[LAK] InRuNi2C (space group P4/mmm): DOS near EF (about ±0.2 eV) = 0.448 states/eV per atom
[r2SCAN] NbAg7 (space group #225) (remark: doubtful: a missing or small moment may come from starting with too little spin, or none): DOS near EF (about ±0.2 eV) = 1.136 states/eV per atom
[revTPSS] HfZrN2 (space group #187), started as P-6m2: DOS near EF (about ±0.2 eV) = 0.269 states/eV per atom
[optPBE-vdW] Au9Li (space group #47): DOS near EF (about ±0.2 eV) = 0.285 states/eV per atom
[PBEsol] Ni2SnCuIn2 (space group #187): DOS near EF (about ±0.2 eV) = 0.600 states/eV per atom
[HSE12s] LiMgAl4 (space group F-43m) (remark: doubtful): DOS near EF (about ±0.2 eV) = 0.492 states/eV per atom
[AM05] Ca2ReRh3 (space group R-3m): DOS near EF (about ±0.2 eV) = 0.538 states/eV per atom
[r²SCAN+D3(BJ)] SbGaSeTe2 (space group #160), at 1 GPa: DOS near EF (about ±0.2 eV) = 0.120 states/eV per atom
[MS-PBEl] Mn2Ni3 (space group #166) (remark: doubtful): DOS near EF (about ±0.2 eV) = 1.227 states/eV per atom, largest atomic spin magnetic moment = 1.220 Bohr magnetons
[OFR2] CrHf2NbN4 (space group C2/m): DOS near EF (about ±0.2 eV) = 0.500 states/eV per atom, largest atomic spin magnetic moment = 0.240 Bohr magnetons
[PBEsol] Ag2Ta2Se5S (space group #8), +2% uniaxial strain along [010], other dimensions held: DOS near EF (about ±0.2 eV) = 0.058 states/eV per atom, E_strained − E_unstrained = 2.928 meV per atom, uniaxial stress (+ tensile, − compressive) = 2.639 GPa
[vdW-DF3-opt1] Pt3Cu2 (space group R-3m): DOS near EF (about ±0.2 eV) = 0.825 states/eV per atom
[PBEsol] HfNiGe2 (space group #31), +3% biaxial strain in the (100) plane: DOS near EF (about ±0.2 eV) = 0.412 states/eV per atom, E_strained − E_unstrained = 15.05 meV per atom, mean in-plane stress (negative in compression) = 4.988 GPa
[HSE12] Hf5C4O (space group #166), -3% uniaxial strain along [11-20]: DOS near EF (about ±0.2 eV) = 0.224 states/eV per atom
[r2SCAN] Pd5ZnSb (space group #123) (remark: doubtful): DOS near EF (about ±0.2 eV) = 0.427 states/eV per atom
[WC] Ta3Al (space group #123): DOS near EF (about ±0.2 eV) = 0.636 states/eV per atom